Computed values

Compound	Symmetry	Case	Functional	Remark	Result
Cd2SiO4	Imma	-	DFT (PBEsol)	-	density 6.327 g/cm³; mean distance to the nearest neighbour 1.918 Å; lattice constant a 5.827 Å; lattice constant b 6.136 Å; lattice constant c 9.305 Å; mean distance from Si to its 6 nearest neighbours 1.852 Å
Sn2S3Se	Cm	sheet, 1 layer	r²SCAN+rVV10	-	cleavage energy 0.26 J/m2
orthorhombic TiNbO4	Cmmm	-	RPBE	doubtful: it includes the strain energy of another functional's geometry	energy of formation -2.64 eV/atom
monoclinic Co2AgPd	P2/m	-	DFT (LDA)	doubtful: it includes the strain energy of another functional's geometry	energy of mixing from CoAg and CoPd in the R-3m structure 19.32 meV/atom